First-principles data

formula & symmetry & case & method & remark & result \\
\hline
AgSn5Sb4 & I4/mmm & (100) surface, 6.0 Å film & HISS & - & electronic DOS in a window of about ±0.2 eV centered on the Fermi energy 0.283 states/eV per atom \\
hexagonal MgB$_{2}$ & - & (10$\bar{1}$1)-oriented surface, film thickness 8.5 Å & optB86b-vdW & - & electronic DOS in a window of about ±0.2 eV centered on the Fermi energy 0.262 states/eV per atom \\
FeRh4Si2 & R-3m & (0001) surface, 19.9 Å film & SOGGA & - & electronic DOS in a window of about ±0.2 eV centered on the Fermi energy 0.589 states/eV per atom; electron spin polarization in an energy window around E$_{F}$ -21.59 %; highest spin moment of any atom 3.066 μ_B \\
La2ScGe2 & P4/mbm & - & r2SCAN & - & electronic DOS in a window of about ±0.2 eV centered on the Fermi energy 0.763 states/eV per atom \\
aluminum phosphide AlP$_{3}$ & - & (10$\bar{1}$1) surface slab, ca. 10 Å thick, outermost aluminum exchanged for germanium & PBEsol & - & electronic DOS in a window of about ±0.2 eV centered on the Fermi energy 0.275 states/eV per atom \\
Au$_{3}$Ag$_{2}$In intermetallic & Pmmn & (100)-oriented surface, film thickness 4.8 Å & r2SCAN+SOC & doubtful & electronic DOS in a window of about ±0.2 eV centered on the Fermi energy 0.430 states/eV per atom \\
NbPtSi & Pnma & (001) surface, 11.0 Å film & PBEsol & - & electronic DOS in a window of about ±0.2 eV centered on the Fermi energy 0.671 states/eV per atom \\
VNi2Ga & P4/mmm & (110) surface, 5.6 Å film & PBEsol & - & electronic DOS in a window of about ±0.2 eV centered on the Fermi energy 0.973 states/eV per atom \\
Ti2Rh4Ni2B & I4/mmm & (101) surface, 17.7 Å film & HSE06 & - & electronic DOS in a window of about ±0.2 eV centered on the Fermi energy 0.582 states/eV per atom \\
WAgCu intermetallic & I4mm & - & PBEsol & - & electronic DOS in a window of about ±0.2 eV centered on the Fermi energy 0.599 states/eV per atom; mean magnitude of the group velocity on the Fermi surface 5.087 10⁵ m/s; Hill-averaged shear modulus G$_{H}$ 67.36 GPa; VRH Young's modulus 181.3 GPa; c$_{11}$ 324.6 GPa; c$_{12}$ 124.3 GPa \\
Ti$_{4}$NbRu$_{5}$ intermetallic & P4/mmm & - & r2SCAN+SOC & - & electronic DOS in a window of about ±0.2 eV centered on the Fermi energy 0.372 states/eV per atom \\
CsCl-type USb & - & (110)-oriented surface, film thickness 13.0 Å & r2SCAN & - & electronic DOS in a window of about ±0.2 eV centered on the Fermi energy 0.647 states/eV per atom; electron spin polarization in an energy window around E$_{F}$ 67.00 %; highest spin moment of any atom 2.881 μ_B \\
zirconium niobium nitride ZrNb$_{2}$N & P4/nmm & (100)-oriented surface, film thickness 9.8 Å & MS0 & - & electronic DOS in a window of about ±0.2 eV centered on the Fermi energy 0.828 states/eV per atom \\
V$_{2}$In intermetallic & I4/mmm & (100)-oriented surface, film thickness 7.9 Å & HSE06 & - & electronic DOS in a window of about ±0.2 eV centered on the Fermi energy 0.619 states/eV per atom \\
Hf$_{4}$RuZn$_{3}$ intermetallic & P4/mmm & (110)-oriented surface, film thickness 11.5 Å & HSE06 & - & electronic DOS in a window of about ±0.2 eV centered on the Fermi energy 0.553 states/eV per atom \\
Ti4AlGeN2 & P-6m2 & (11-20) surface, 7.4 Å film & r2SCAN & - & electronic DOS in a window of about ±0.2 eV centered on the Fermi energy 0.562 states/eV per atom \\
WNi$_{2}$ intermetallic & Immm & (110)-oriented surface, film thickness 6.4 Å & HSE06 & - & electronic DOS in a window of about ±0.2 eV centered on the Fermi energy 0.457 states/eV per atom \\
niobium molybdenum selenide NbMo$_{2}$Se$_{6}$ & Cm & 2D sheet, layer count 2 & HSEsol & - & electronic DOS in a window of about ±0.2 eV centered on the Fermi energy 0.352 states/eV per atom \\
RhPd4Ni4 & - & (100) film, about 8 Å thick (on the ordered crystal's own axes) & HSE06 & - & electronic DOS in a window of about ±0.2 eV centered on the Fermi energy 0.230 states/eV per atom; electron spin polarization in an energy window around E$_{F}$ -4.83 %; highest spin moment of any atom 1.359 μ_B \\
NiAgCu$_{5}$ intermetallic & R3m & - & r2SCAN & - & electronic DOS in a window of about ±0.2 eV centered on the Fermi energy 0.415 states/eV per atom; electron spin polarization in an energy window around E$_{F}$ -21.38 %; highest spin moment of any atom 0.381 μ_B \\
TaMoS$_{3}$Te & P2/m & 2D sheet, layer count 1 & MS0 & - & electronic DOS in a window of about ±0.2 eV centered on the Fermi energy 0.506 states/eV per atom \\
Y2HfGa2 & - & (100) film, about 14 Å thick (on the ordered crystal's own axes) & mTASK & - & electronic DOS in a window of about ±0.2 eV centered on the Fermi energy 0.789 states/eV per atom \\
Sn$_{2}$Si$_{3}$C$_{2}$Ge$_{3}$ & I$\bar{4}$m2 & (100)-oriented surface, film thickness 7.5 Å & PBEsol & - & electronic DOS in a window of about ±0.2 eV centered on the Fermi energy 0.302 states/eV per atom \\
scandium bismuth telluride Sc$_{5}$Bi$_{4}$Te & I4/m & (100)-oriented surface, film thickness 9.3 Å & HISS & - & electronic DOS in a window of about ±0.2 eV centered on the Fermi energy 0.311 states/eV per atom \\
LaPd4In2 & - & (101) film, about 9 Å thick (on the ordered crystal's own axes) & r2SCAN & - & electronic DOS in a window of about ±0.2 eV centered on the Fermi energy 0.438 states/eV per atom \\
V2Mo2Al3 & R-3m & (0001) surface, 18.4 Å film & SCAN+rVV10 & - & electronic DOS in a window of about ±0.2 eV centered on the Fermi energy 0.762 states/eV per atom \\
yttrium zirconium arsenide Y$_{2}$ZrAs$_{3}$ & I4/mmm & (110)-oriented surface, film thickness 11.2 Å & LDA & - & electronic DOS in a window of about ±0.2 eV centered on the Fermi energy 0.293 states/eV per atom \\
YScAgCu & P4mm & - & vdW-DF-cx & - & electronic DOS in a window of about ±0.2 eV centered on the Fermi energy 0.717 states/eV per atom; mean magnitude of the group velocity on the Fermi surface 3.795 10⁵ m/s \\
Mg$_{7}$In$_{2}$ intermetallic & P$\bar{3}$1m & (11$\bar{2}$0)-oriented surface, film thickness 8.3 Å & PBEsol & doubtful: the cells may differ in a second way, such as a distortion that only some of them made, so their differences needn't come from the stated change & electronic DOS in a window of about ±0.2 eV centered on the Fermi energy 0.377 states/eV per atom \\
Sc$_{2}$NiIn intermetallic & P4/mmm & - & LDA & - & electronic DOS in a window of about ±0.2 eV centered on the Fermi energy 0.699 states/eV per atom; mean magnitude of the group velocity on the Fermi surface 3.894 10⁵ m/s \\
TiPdIn intermetallic & P$\bar{6}$2m & (10$\bar{1}$0)-oriented surface, film thickness 11.0 Å & HSE06 & - & electronic DOS in a window of about ±0.2 eV centered on the Fermi energy 0.254 states/eV per atom; electron spin polarization in an energy window around E$_{F}$ 6.60 %; highest spin moment of any atom 0.987 μ_B \\
SrRhAs & P213 & (001) surface, 9.7 Å film & PBEsol & - & electronic DOS in a window of about ±0.2 eV centered on the Fermi energy 0.520 states/eV per atom \\